Relaxed structures from a DFT study of atomic H adsorbed on Si-terminated NbSi2(10-12) precovered with 13.7 O per nm²

They can include metastable forms and reference structures, such as a clean host or a free molecule. Learned potentials proposed many of the starting structures, and made any amorphous part.

A slab (HNb27O21Si60), relaxed in rev-vdW-DF2 with the first 45 atoms held:
109
Lattice="14.3393 0 0 -4.658 10.7008 0 0 0 22.5" pbc="T T F"
Si 10.837 1.617 6
Si 6.56 2.243 6.037
Si -0.275 5.184 6
Si 9.787 5.81 6.037
Si 2.952 8.751 6
Si -1.325 9.377 6.037
Si 13.782 0.504 6.487
Si 2.67 4.071 6.487
Si 5.897 7.638 6.487
Nb 8.364 0.541 6.881
Si 4.105 1.081 6.863
Nb 11.592 4.108 6.881
Si 7.332 4.648 6.863
Nb 0.479 7.674 6.881
Si 10.559 8.215 6.863
Nb 0.284 2.986 7.313
Nb 3.511 6.553 7.313
Nb 6.738 10.12 7.313
Nb 1.702 0.082 7.744
Nb 4.929 3.648 7.744
Nb 8.156 7.215 7.744
Si 9.119 3.031 7.763
Si -1.993 6.598 7.763
Si 1.234 10.165 7.763
Si 12.238 1.901 8.138
Si 1.126 5.468 8.138
Si 4.353 9.035 8.138
Si 6.803 2.023 8.588
Si 2.526 2.649 8.626
Si 10.03 5.59 8.588
Si 5.753 6.216 8.626
Si -1.082 9.157 8.588
Si 8.981 9.783 8.626
Si 9.748 0.911 9.076
Si -1.364 4.478 9.076
Si 1.863 8.045 9.076
Nb 4.331 0.947 9.47
Si 0.071 1.487 9.451
Nb 7.558 4.514 9.47
Si 3.298 5.054 9.451
Nb 10.785 8.081 9.47
Si 6.525 8.621 9.451
Nb 10.589 3.393 9.901
Nb -0.523 6.96 9.901
Nb 2.704 10.526 9.901
Nb 11.975 0.485 10.319
Si 5.057 3.431 10.312
Nb 0.867 4.066 10.339
Si 8.283 6.995 10.317
Nb 4.087 7.592 10.325
Si -2.832 10.56 10.304
Si 8.225 2.311 10.705
Si 11.474 5.88 10.693
Si 0.361 9.433 10.712
Si 12.829 2.988 11.227
Si 4.935 10.103 11.231
Si 2.733 2.459 11.252
Si 5.971 6.022 11.281
Si 1.694 6.566 11.349
Si 9.173 9.579 11.27
Si -2.168 8.365 11.591
Si 5.722 1.204 11.659
Si 8.946 4.749 11.665
Nb 0.314 1.27 12.014
Si 10.309 1.878 12.019
Nb 3.546 4.851 12.017
Nb 6.77 8.418 12.029
Si 2.55 9.071 11.969
Si -0.812 5.616 12.1
Nb 3.311 0.191 12.382
Nb 6.55 3.738 12.385
Nb 9.81 7.294 12.39
Nb 7.95 0.916 12.898
Nb 11.195 4.508 12.898
Nb 0.067 8.106 12.933
O 1.54 0.102 13.435
O 4.766 3.706 13.46
O 8.007 7.252 13.454
Si 12.973 2.767 13.701
O 0.313 2.855 13.744
Si 1.683 3.836 13.846
O 3.547 6.474 13.819
O 6.804 9.994 13.773
Si 12.849 0.259 13.912
Si 1.883 6.447 13.932
Si 4.921 7.48 13.909
Si 5.108 10.131 13.896
Si 3.926 2.354 13.975
O 7.681 2.689 14.042
Si 7.13 5.933 13.997
O 10.983 6.322 13.976
Si -3.918 9.431 14.004
O -0.276 9.896 14.038
Si -2.177 7.489 14.069
Si 8.725 3.917 14.232
Si 5.519 0.332 14.292
H -1.754 4.173 14.303
O 7.042 0.063 14.61
O 10.253 3.669 14.566
O 1.233 7.78 14.56
O 12.431 1.627 14.772
O 2.624 2.881 14.807
O 1.304 5.157 14.771
O 4.598 8.838 14.804
O 5.866 6.508 14.856
O 9.149 10.011 14.865
O -2.838 8.68 15.018
O 4.906 1.609 15.089
O 8.11 5.156 15.09

A slab (HNb27O21Si60), relaxed in rev-vdW-DF2 with the first 45 atoms held:
109
Lattice="14.3393 0 0 -4.658 10.7008 0 0 0 22.5" pbc="T T F"
Si 10.837 1.617 6
Si 6.56 2.243 6.037
Si -0.275 5.184 6
Si 9.787 5.81 6.037
Si 2.952 8.751 6
Si -1.325 9.377 6.037
Si 13.782 0.504 6.487
Si 2.67 4.071 6.487
Si 5.897 7.638 6.487
Nb 8.364 0.541 6.881
Si 4.105 1.081 6.863
Nb 11.592 4.108 6.881
Si 7.332 4.648 6.863
Nb 0.479 7.674 6.881
Si 10.559 8.215 6.863
Nb 0.284 2.986 7.313
Nb 3.511 6.553 7.313
Nb 6.738 10.12 7.313
Nb 1.702 0.082 7.744
Nb 4.929 3.648 7.744
Nb 8.156 7.215 7.744
Si 9.119 3.031 7.763
Si -1.993 6.598 7.763
Si 1.234 10.165 7.763
Si 12.238 1.901 8.138
Si 1.126 5.468 8.138
Si 4.353 9.035 8.138
Si 6.803 2.023 8.588
Si 2.526 2.649 8.626
Si 10.03 5.59 8.588
Si 5.753 6.216 8.626
Si -1.082 9.157 8.588
Si 8.981 9.783 8.626
Si 9.748 0.911 9.076
Si -1.364 4.478 9.076
Si 1.863 8.045 9.076
Nb 4.331 0.947 9.47
Si 0.071 1.487 9.451
Nb 7.558 4.514 9.47
Si 3.298 5.054 9.451
Nb 10.785 8.081 9.47
Si 6.525 8.621 9.451
Nb 10.589 3.393 9.901
Nb -0.523 6.96 9.901
Nb 2.704 10.526 9.901
Nb 11.967 0.476 10.296
Si 5.098 3.437 10.304
Si 8.279 7.009 10.289
Nb 4.088 7.592 10.304
Si -2.857 10.562 10.307
Nb 0.889 4.097 10.575
Si 8.237 2.29 10.693
Si 11.426 5.878 10.702
Si 0.391 9.456 10.669
Si 2.82 2.456 11.192
Si 12.778 2.916 11.248
Si 5.99 6.007 11.227
Si 4.947 10.091 11.233
Si 1.735 6.663 11.348
Si 9.161 9.606 11.268
Si 8.908 4.772 11.592
Si -2.098 8.383 11.556
Si 5.735 1.223 11.661
Nb 3.651 4.951 11.973
Nb 6.763 8.391 12.033
Si 2.562 9.079 11.998
Nb 0.298 1.254 12.073
Si 10.286 1.919 12.064
Si -0.916 5.46 12.097
Nb 3.338 0.185 12.322
Nb 6.616 3.719 12.387
Nb 9.759 7.325 12.363
Nb 11.074 4.4 12.829
Nb 7.942 0.892 12.9
Nb 0.17 8.329 12.939
Si 1.193 3.846 13.406
O 4.778 3.84 13.413
O 8.002 7.164 13.396
O 1.589 0.129 13.473
O -0.923 6.56 13.611
Si 3.847 2.485 13.712
Si 12.659 2.648 13.75
O 3.615 6.473 13.815
Si -2.416 7.322 13.773
O 6.854 9.863 13.767
O -0.03 2.839 13.948
Si 1.961 6.62 13.873
Si 5.136 10.058 13.867
Si 12.893 0.12 13.953
O 7.816 2.747 13.957
Si 7.196 5.814 14.029
O 10.779 6.183 14.008
Si 5.023 7.444 13.951
Si -3.804 9.416 13.992
O -0.222 9.997 14.036
O 2.411 3.036 14.21
Si 8.985 3.887 14.212
Si 5.488 0.531 14.259
O 1.288 5.216 14.346
H 11.977 3.906 14.48
O 1.329 7.892 14.611
O 6.988 0.306 14.691
O 12.282 1.425 14.799
O 4.641 8.795 14.836
O 5.952 6.448 14.893
O -2.618 8.556 14.853
O 9.25 9.908 14.907
O 4.679 1.763 14.964
O 8.261 5.091 15.086

A slab (HNb27O21Si60), relaxed in rev-vdW-DF2 with the first 45 atoms held:
109
Lattice="14.3393 0 0 -4.658 10.7008 0 0 0 22.5" pbc="T T F"
Si 10.837 1.617 6
Si 6.56 2.243 6.037
Si -0.275 5.184 6
Si 9.787 5.81 6.037
Si 2.952 8.751 6
Si -1.325 9.377 6.037
Si 13.782 0.504 6.487
Si 2.67 4.071 6.487
Si 5.897 7.638 6.487
Nb 8.364 0.541 6.881
Si 4.105 1.081 6.863
Nb 11.592 4.108 6.881
Si 7.332 4.648 6.863
Nb 0.479 7.674 6.881
Si 10.559 8.215 6.863
Nb 0.284 2.986 7.313
Nb 3.511 6.553 7.313
Nb 6.738 10.12 7.313
Nb 1.702 0.082 7.744
Nb 4.929 3.648 7.744
Nb 8.156 7.215 7.744
Si 9.119 3.031 7.763
Si -1.993 6.598 7.763
Si 1.234 10.165 7.763
Si 12.238 1.901 8.138
Si 1.126 5.468 8.138
Si 4.353 9.035 8.138
Si 6.803 2.023 8.588
Si 2.526 2.649 8.626
Si 10.03 5.59 8.588
Si 5.753 6.216 8.626
Si -1.082 9.157 8.588
Si 8.981 9.783 8.626
Si 9.748 0.911 9.076
Si -1.364 4.478 9.076
Si 1.863 8.045 9.076
Nb 4.331 0.947 9.47
Si 0.071 1.487 9.451
Nb 7.558 4.514 9.47
Si 3.298 5.054 9.451
Nb 10.785 8.081 9.47
Si 6.525 8.621 9.451
Nb 10.589 3.393 9.901
Nb -0.523 6.96 9.901
Nb 2.704 10.526 9.901
Si 5.036 3.421 10.297
Nb 0.862 4.056 10.312
Si 8.312 6.99 10.296
Si -2.825 10.576 10.309
Nb 11.975 0.466 10.355
Nb 4.107 7.655 10.475
Si 8.25 2.307 10.7
Si 11.489 5.854 10.694
Si 0.352 9.44 10.69
Si 12.84 3.032 11.246
Si 6.012 6.017 11.157
Si 1.672 6.531 11.217
Si 9.209 9.573 11.234
Si 2.707 2.448 11.259
Si 4.947 10.205 11.362
Si 5.712 1.243 11.579
Si 8.944 4.772 11.643
Si -2.127 8.364 11.644
Nb 0.281 1.284 12.011
Si 10.446 1.975 12.007
Si -0.791 5.507 12.044
Nb 6.852 8.429 12.018
Nb 3.504 4.827 12.053
Si 2.391 9.177 12.132
Nb 6.522 3.77 12.337
Nb 9.882 7.283 12.342
Nb 3.344 0.182 12.369
Nb 7.926 1.068 12.934
Nb 11.145 4.522 12.93
Nb 0.077 8.031 12.892
Si 4.293 7.529 13.253
O 1.522 0.141 13.421
O 4.758 3.685 13.445
O 8.137 7.337 13.391
Si 7.068 6.066 13.636
Si 12.963 2.787 13.725
O 0.312 2.813 13.784
Si 12.705 0.275 13.889
Si 1.7 3.77 13.938
O 3.35 6.279 13.875
Si 1.644 6.361 13.896
O 5.8 7.089 13.851
Si -3.989 9.5 13.936
O 6.675 9.96 13.883
Si 5.012 10.107 13.902
Si 5.673 0.349 13.989
Si 3.974 2.296 14.006
O 10.948 6.348 14.01
O -0.113 9.844 13.97
O 7.506 2.803 14.069
Si 8.519 4.049 14.309
Si -2.321 7.542 14.286
H -1.803 4.159 14.361
O 4.209 8.77 14.388
O 9.074 0.715 14.611
O 10.052 3.896 14.635
O -0.82 7.285 14.693
O 12.363 1.646 14.766
O 1.216 5.079 14.845
O 9.049 10.027 14.781
O 2.685 2.829 14.876
O 5.06 1.523 14.999
O 7.71 5.317 14.985
O -3.009 8.783 15.072

A slab (Nb27O21Si60), relaxed in rev-vdW-DF2 with the first 45 atoms held:
108
Lattice="14.3393 0 0 -4.658 10.7008 0 0 0 22.5" pbc="T T F"
Si 10.837 1.617 6
Si 6.56 2.243 6.037
Si -0.275 5.184 6
Si 9.787 5.81 6.037
Si 2.952 8.751 6
Si -1.325 9.377 6.037
Si 13.782 0.504 6.487
Si 2.67 4.071 6.487
Si 5.897 7.638 6.487
Nb 8.364 0.541 6.881
Si 4.105 1.081 6.863
Nb 11.592 4.108 6.881
Si 7.332 4.648 6.863
Nb 0.479 7.674 6.881
Si 10.559 8.215 6.863
Nb 0.284 2.986 7.313
Nb 3.511 6.553 7.313
Nb 6.738 10.12 7.313
Nb 1.702 0.082 7.744
Nb 4.929 3.648 7.744
Nb 8.156 7.215 7.744
Si 9.119 3.031 7.763
Si -1.993 6.598 7.763
Si 1.234 10.165 7.763
Si 12.238 1.901 8.138
Si 1.126 5.468 8.138
Si 4.353 9.035 8.138
Si 6.803 2.023 8.588
Si 2.526 2.649 8.626
Si 10.03 5.59 8.588
Si 5.753 6.216 8.626
Si -1.082 9.157 8.588
Si 8.981 9.783 8.626
Si 9.748 0.911 9.076
Si -1.364 4.478 9.076
Si 1.863 8.045 9.076
Nb 4.331 0.947 9.47
Si 0.071 1.487 9.451
Nb 7.558 4.514 9.47
Si 3.298 5.054 9.451
Nb 10.785 8.081 9.47
Si 6.525 8.621 9.451
Nb 10.589 3.393 9.901
Nb -0.523 6.96 9.901
Nb 2.704 10.526 9.901
Nb 11.971 0.479 10.298
Si 5.1 3.438 10.306
Si 8.283 7.013 10.291
Nb 4.089 7.591 10.307
Si -2.857 10.562 10.308
Nb 0.888 4.097 10.573
Si 8.244 2.288 10.691
Si 11.427 5.875 10.71
Si 0.391 9.454 10.669
Si 2.822 2.462 11.192
Si 5.998 6.011 11.228
Si 4.952 10.102 11.236
Si 12.748 2.897 11.277
Si 9.168 9.61 11.275
Si 1.735 6.66 11.35
Si 8.92 4.789 11.586
Si -2.098 8.379 11.556
Si 5.741 1.224 11.659
Nb 3.66 4.954 11.976
Nb 6.769 8.4 12.037
Si 2.563 9.082 11.999
Nb 0.301 1.26 12.082
Si 10.287 1.947 12.066
Si -0.919 5.441 12.116
Nb 3.334 0.187 12.32
Nb 6.626 3.717 12.389
Nb 9.758 7.326 12.367
Nb 11.076 4.396 12.826
Nb 7.948 0.895 12.905
Nb 0.169 8.328 12.941
Si 1.188 3.834 13.392
O 4.794 3.841 13.409
O 8.007 7.171 13.405
O 1.597 0.128 13.479
O -0.923 6.574 13.61
Si 3.858 2.488 13.703
O 3.619 6.473 13.822
Si -2.422 7.318 13.786
O 6.861 9.904 13.767
O -0.018 2.796 13.936
Si 1.963 6.611 13.87
Si 5.148 10.067 13.877
Si 12.911 0.165 13.953
O 7.837 2.76 13.95
Si 12.624 2.857 14.034
Si 7.213 5.809 14.03
O 10.796 6.162 14.028
Si 5.031 7.444 13.954
Si -3.804 9.42 14.004
O -0.208 10.004 14.026
O 2.428 3.057 14.2
Si 5.504 0.536 14.257
Si 9.031 3.868 14.265
O 1.273 5.21 14.331
O 1.33 7.883 14.608
O 7 0.313 14.702
O 12.326 1.446 14.848
O 4.656 8.796 14.841
O 5.96 6.44 14.886
O -2.615 8.557 14.861
O 9.25 9.919 14.907
O 4.686 1.765 14.956
O 8.273 5.086 15.09
